Computed values

At the scalar-relativistic MP2 level, a single gas-phase pair of neutral Zr and Tc atoms (lowest state identified, atoms colliding head-on, vs. initial relative kinetic energy) (remark: not checked against measurements; less sure, as one determinant describes the pair poorly) shows a r_min at 3000 eV of 0.4731 Å. According to r2SCAN with half a core hole, an O atom (neighbours Ga at 1.95 Å (which has 5 O), In at 2.04 Å (6 O), In at 2.13 Å (6 O)) in amorphous InGaZnO4 (defect-free, quenched sample 8, 1 eV broadening, energy scale calibrated to ZnO's measured peak) (remark: such values missed their lab check; a learned potential made the glass) has a photon energy at which the O K-edge absorption cross section first reaches 0.25 Mb of 531.65 eV, a spectral centroid Ec of the oxygen K-edge absorption in the range 528 to 548 eV of 538.81 eV, an O K-edge XAS peak position (1st of 2 peaks) of 534.0 eV and an O K-edge absorption peak energy (2nd of 2 peaks) of 538.2 eV. According to ωB97M-V//ωB97X-D3(BJ), gaseous WCl4I has a multiplicity of the most stable spin state of 2. At the transition-state theory on RPBE with r2SCAN+rVV10's prefactor level, a single Ge adatom on Ru(0001) (remark: the same calculation in r2SCAN+rVV10 missed its lab check on barriers) shows a hopping rate per path in the easiest direction at 25 °C of 1.2e+09 s⁻¹, a hopping rate per path in the easiest direction at 100 °C of 5.8e+09 s⁻¹, a hopping rate per path in the easiest direction at 250 °C of 3.5e+10 s⁻¹ and a hopping rate per path in the easiest direction at 400 °C of 9.4e+10 s⁻¹. According to r2SCAN+rVV10, the etch step (*Ge)GeF3 + HF(g) → *GeH + GeF4(g) (HF breaking the last Ge-Ge back bond; once the site has reacted with 2 HF) on Ge(100)-(2×1), with one H on each dimer atom (1.28 nm² cell) has a dipole change Δμ per cell along the outward surface normal (TS minus starting surface) of -0.07 e Å, a TS Hirshfeld charge (reacting F atom) of -0.16 e and a TS Hirshfeld charge (reacting H atom) of 0.03 e. According to r2SCAN+rVV10, a perovskite SrTiO3/CaZrO3 (111) superlattice (1 and 1 cation planes in turn, stress-free, space group Pc, pseudocubic axes a ≤ b ≤ c) (remark: not checked against measurements; the cell is polar, so this may be a frozen ferroelectric's response; omits the quantum motion that keeps real SrTiO3 non-polar) has a P_ion (formal charges) of 2.9 μC cm⁻². At the B2GP-PLYP-D3(BJ)//ωB97X-D3(BJ) level, gaseous Ir(allyl)(CO)3 (name: (allyl)tricarbonyliridium) (remark: not checked against measurements) shows a vertical IP of 8.36 eV, a first adiabatic ionization energy of 7.76 eV, an adiabatic electron affinity (AEA) for forming the rearranged anion of 0.62 eV and an anion vertical detachment energy (after anion rearrangement) of 1.43 eV. At the RPBE//r2SCAN+rVV10 level, the reaction SiMe3(NMe2) → C5H14NSi* + H* (by C-H scission, on the surface's metal atoms; SiMe3(NMe2) = (dimethylamino)trimethylsilane) on bare TiN(100) slab (in-plane cell area 1.16 nm²) (remark: not checked against measurements) shows a reaction energy with the products still adsorbed, referenced to the separated reactants of 1.24 eV. According to RPA on r2SCAN's orbitals, lithium interstitial in amorphous Al2O3 (q = +1, mean over supercells) (remark: not checked against measurements; a learned potential made the glass; from 1 of 4 cells) has a ΔEm relative to r2SCAN for migration 10 Å from the lowest site of 0.03 eV. At the ωB97X-D3(BJ) level, gaseous SiH2(NiPr2)⁺ (singlet, cation of: (diisopropylamido)dihydridosilicon) shows a ZPE of 5.839 eV. According to LAK + Boltzmann transport with a constant relaxation time, CsCl-type LuCd (space group Pm-3m) (r2SCAN structure) (remark: the same calculation in r2SCAN missed its lab check on Hall coefficients for a constant mean free path; the mean Hall coefficient's sign depends on the scattering that is assumed) has a normal Hall coefficient at 295 K (low field, negative for n-type conduction) of 0.869 ×10⁻¹⁰ m³/C. According to ωB97M-V//ωB97X-D3(BJ), the gas-phase dissociation ZrCl3(NC4H8)⁺ → ZrCl3 + NC4H8⁺ (rearranged) (ligand: pyrrolidino) (remark: not checked against measurements) has a fragmentation energy at 0 K of 0.74 eV. At the r2SCAN+rVV10 level, thiophene adsorbed on amorphous Si3N4 with 4.3 NH2 and 4.3 NH per nm² (intact molecule, surface coverage 0.86 nm^-2) (remark: one small patch, and a learned potential made the glass; the surface is metastable, as it has a lower form) shows a Bader charge on the adsorbate (net, positive for electron loss) of -0.01 e and an E_vac(after adsorption) − E_vac(before adsorption) of 0.06 eV. According to r²SCAN, Ga-doped layered hexagonal Al0.75Sc0.25N (8.33% of cation sites, layers held flat) (on a wurtzite-phase (0001) template at -1% epitaxial strain, single quasirandom Al32Sc12Ga4N48 supercell) (remark: not checked against measurements) has a lattice constant a of 3.195 Å and a c-axis lattice constant of 4.588 Å. According to DFT-LDA, P21/c ZrO2 with 6.25% of the cations replaced by Gd, charge-balanced by O vacancies at 1.56% site concentration (lattice-matched to the polar phase's (001) plane under +3% biaxial strain, own minimum-energy orientation, cation disorder from a single Zr30Gd2O63 SQS) (remark: not checked against measurements) has a pseudocubic lattice parameter, shortest axis of 5.098 Å, a middle pseudocubic lattice parameter of 5.194 Å and a longest pseudocubic lattice parameter of 5.372 Å. At the harmonic transition-state theory on r2SCAN+rVV10//rev-vdW-DF2 level, SiHCH₃(ads) → SiCH₃(ads) + H(ads) on Si-terminated PtSi(011) (axes b < a < c) (remark: the same calculation in rev-vdW-DF2 missed its lab check on barriers) shows a log10 of the forward rate constant in s⁻¹ at 200 °C of 8.3, a log10 of the forward rate constant in s⁻¹ at 300 °C of 9.1, a log10 of the forward rate constant in s⁻¹ at 400 °C of 9.6 and a log10 of the reverse rate coefficient in s⁻¹ per surface site at 300 °C, for unit coverages of the reacting species of 4.7. According to r2SCAN + T-matrix and Boltzmann transport, the H_P defect in ZB InP (charge state +2, off-center H, free-carrier scattering neglected, defect concentration 1×10²⁰ cm⁻³, 300 K, RTA) (remark: this method missed its lab check on dopants that give free carriers; the defect's scattering is probably a little low) has a phonon frequency at 50% thermal conductivity accumulation of 0.75 THz and a phonon mean free path Λ corresponding to a normalized cumulative thermal conductivity of 50% of 540 nm. According to ωB97M-V//ωB97X-D3(BJ), gaseous TaCl2(OMe)⁻ (anion of: dichloro(methoxo)tantalum) has a ground state multiplicity M of 2. According to ωB97M-V/SMD//B3LYP-D4, the transition state in the aqueous oxidation of the Ge-Ge bond of Ge(GeH3)(OH)2-GeH3 (a cluster model of germanium) by Cl2 (3 further explicit waters, etchant at 1 mol/L, one-step oxidation; at this point: 2 Ge-Cl bonds form, Ge-Ge breaks and Cl-Cl breaks) has a Wiberg index of the scissile Ge–Ge bond to the leaving group of 0.67, an IAO net charge q(Ge) of the central atom of 0.95 e, an IAO partial charge of the leaving germanium atom of 0.27 e and a forming-bond Ge–Cl Wiberg index of 0.18. According to HSE, the Co_Al defect in CuAu-ordered AlGaAs2 (chemically ordered alloy) has a Co–As nearest-neighbour bond length for charge 0 of 2.40 Å, a magnitude of the Co displacement from its lattice site for defect charge 0 of 0.01 Å, a Co–As nearest-neighbour bond length for charge -1 of 2.42 Å and a magnitude of the Co displacement from its lattice site for defect charge -1 of 0.01 Å. According to LAK on r2SCAN geometries, a Zn atom (bonded to 3 O; to 4 O without the defect; 1.50 Å from the defect) at an O vacancy (charge 0; the missing O was bonded to 2 In and 2 Zn; nearest metals Zn at 1.5 Å, In at 1.9 Å, In at 2.4 Å, Zn at 2.6 Å and Zn at 3.0 Å) in amorphous In-Zn oxide (In:Zn = 1:3) (remark: such values missed their lab check; a learned potential made the glass; it may ionize in a larger cell; includes a lasting rearrangement of the glass) has a C_Q(⁶⁷Zn) of -11.0 MHz. According to rev-vdW-DF2//r2SCAN+rVV10, the reaction Ru(tmm)(CO)3 → Ru(tmm)(CO)2* + CO* (Ru(tmm)(CO)3 = tricarbonyl(trimethylenemethane)ruthenium) at a full inhibitor layer of butylamine (bound by BuNH2 → C4H10N* + ½ H2; 6.1 per nm²) on pristine Cu(111) (in-plane cell area 1.48 nm²) (remark: not checked against measurements; a surface atom is drawn up, over an unknown barrier; from a constrained structure, not a true saddle) has a transition-state energy relative to the separated reactants of 4.70 eV, an activation barrier from the adsorbed state of 4.94 eV and a shift of the transition-state energy by the inhibitor, inhibited less uninhibited surface, each at its best site of 4.76 eV. According to r2SCAN+rVV10, a C atom (in C6H18HfN3; bonded to 3 H and N; C-N 1.47 Å; one of 5 alike) of the adsorbed product of the step Hf(NMe2)4 → Hf(NMe2)3* + NMe2* on bare Rh(111) surface (adsorbate coverage of 1.01 per nm²) (remark: the product may have lower forms) has a minimum C–H bond length of 1.10 Å, a length of the longest carbon–hydrogen bond of 1.11 Å and a height h above the top non-H atom of the adsorbate-free slab of 2.8 Å. According to ωB97M-V//ωB97X-D3(BJ), gaseous Sc(OMe) (name: methoxoscandium) has a scandium 3d content of the orbital containing the added electron in the relaxed negative ion of 71 %, a scandium 4s content of the orbital containing the added electron in the relaxed negative ion of 7 %, a proportion of the added electron's orbital lying outside the occupied shells of the free atoms at the optimized anion geometry of 22 % and an rms radius of the anion orbital holding the extra electron after geometry relaxation of 1.4 Å. According to r2SCAN+rVV10, TiO2 (structure type α-PbO2) with Hf-for-Ti substitution at a level of 5 Hf per 8 f.u. (space group P1, single quasi-random configuration, relaxed stress-free cell) (remark: not checked against measurements; the α-PbO2-type cell's phonons weren't tested) has an average Hf–ligand bond length of 2.067 Å, an ECN of Hf of 5.8, an average Ti–ligand bond length of 1.949 Å and an ECN of Ti of 5.3. According to r2SCAN+rVV10, the reaction Si-N + H2 → Si-H + H-N of one molecule with one Si-N bond in a-SiOCN containing 11 at.% H (Si40O40N18C10H14 cell) (at a representative 1.77 Å Si–N bond, attacked Si coordinated by 1 O, 2 N and 1 C, leaving N by 3 Si at 107° and 122° to the bond) (remark: barely checked against measurements; the glass is a bond-switching model; probably about 0.2 eV too low, to judge by coupled cluster on molecules; the attacked bond doesn't fully break) has an energy of the activated complex relative to the free gas and the bare glass of 2.49 eV and an energy barrier relative to the most stable pre-reaction complex at the bond of 1.15 eV. At the r²SCAN level, Heusler SnNi2Li (remark: not checked against measurements; the lattice has imaginary phonons at 295 K in one or more functionals) shows a percentage Sn p character of the projected density of states at the Fermi level of 20 %. At the rev-vdW-DF2//r2SCAN+rVV10 level, the reaction [C4H9O3P]H* + MoOCl4 → [C4H9O3P]MoOCl3* + HCl at a full inhibitor layer of butylphosphonic acid (bound by BuPO3H2 → PC4H10O3* + ½ H2; 5.9 per nm²) on pristine Mo(110) (in-plane cell area 1.54 nm²) (remark: not checked against measurements; from a constrained structure, not a true saddle; its electronic state is in doubt) shows a transition-state energy relative to the separated reactants of 3.62 eV. At the r²SCAN level, ZrO2 (space group P4_2/nmc) (tetragonal structure, in shear on (010) along [001], other stresses relaxed) shows a volume strain εV under 1.4% applied shear strain of 0.0 %, a volume strain εV under 2.4% applied shear strain of 0.1 %, a volume strain εV under 3% applied shear strain of 0.2 %, a volume strain εV under 3.5% applied shear strain of 0.2 %, a volume strain εV under 4.4% applied shear strain of 0.4 % and a volume strain εV under 5.2% applied shear strain of 0.5 %. At the HSE06 on r2SCAN+rVV10 geometries level, polar orthorhombic (Pca21) HfO2 with Zr on 25% of the cation sites, with the dopants filling adjacent cation planes in turn, normal to the polar phase's a axis (stress-free, Hf24Zr8O64 cell, uniform polarization reversal with oxygen crossing the cation planes, through Pbcm) shows a computed VBM–CBM gap (at the transition state) of 5.77 eV. According to HSE, the Σ35 (513)[11-2] symmetric tilt grain boundary in rock-salt MgO (remark: not checked against measurements) has a work of separation into two free surfaces of 2.07 J/m2. At the scalar-relativistic r2SCAN level, a single gas-phase pair of neutral Sn and Hf atoms (lowest state identified, atoms colliding head-on, vs. initial relative kinetic energy) (remark: not checked against measurements) shows a r_min at 300 eV of 0.978 Å, a r_min at 1000 eV of 0.734 Å and a r_min at 3000 eV of 0.541 Å.